HgTe4Zn3 (Pmn2_1, no. 31), start: r²SCAN, carriers: electrons
functional: G₀W₀@r2SCAN, with spin-orbit coupling where it matters, averaged at 300 K, over all directions
mean electron mass by G0W0: 0.10 mₑ